Simulation summary

Task: estimate the LDA result for a β-NaFeO2-type zinc germanium dinitride(100) slab (8.1 Å slab).
Answer: average nearest-neighbor distance 1.826 Å, film thickness (nucleus to nucleus) 6.498 Å and closest atom–atom distance 1.759 Å

Q: What does PET-OMat-S (machine-learned potential) give for a Cd5S4Se(11-20) slab in R3m (4.2 Å slab)?
A: The surface formation energy is 0.3 J m-2.

Task: estimate the PBE result for a CaHfIrZn(110) slab in F-43m (4.7 Å slab).
Answer: work function Φ 2.1 eV

Q: What does MACE-MPA-0 (machine-learned potential) give for InBP2 in R3m?
A: The volume is 18 Å³ per atom.

Task: estimate the PBE result for Al_Sb^{0} in Al2SbP in P-4m2 (32 atoms per supercell).
Answer: avg. 1NN radial relaxation around the defect (+ outward, − inward) -0.059 Å and largest atomic shift in the host crystal 0.183 Å

Q: What does PBE give for N substituting for O (next to 1 W) in WMoO6 in P4mm (4.17% N)?
A: The unit cell dimension a is 5.338 Å, the c lattice constant is 4.059 Å, the average distance from the impurity site to its closest neighbour is 1.805 Å and the volumetric strain based on volume per atom is 0.079 %.

Task: estimate the PBE result for InGaAlP3 in Cm.
Answer: closest atom–atom distance 2.376 Å

Q: What does PBEsol give for N substituting for O (site 1 of 4) in Ba3ZrSn2O9 in P4/mmm (1 in 18)?
A: The substitution energy E_sub is 5.0 eV.

Q: What does HSE06 give for a CdZnTe2(11-20) slab in P3m1 (8.8 Å slab)?
A: The computed lowest direct bandgap is 2.684 eV.

Q: What does GLLB-SC give for zinc-blende GaP in F-43m?
A: The computed energy gap is 2.5 eV.
In the lab, it shows a band gap of 2.35 eV (zincblende, 0 K).

Q: What does HSE06@PBE give for a (101) slab of zirconium oxide (t ≈ 15 Å, outermost O atoms replaced with S)?
A: The computed energy gap is 3.5 eV.

Q: What does HSE06 give for a neutral Se vacancy (site 2 of 6) in InGaAl2Se6 in P1 (30-atom cell)?
A: The computed maximum bandgap in the neighbourhood of the Fermi energy is 1.960 eV and the computed E_LUMO − E_HOMO is 1.960 eV.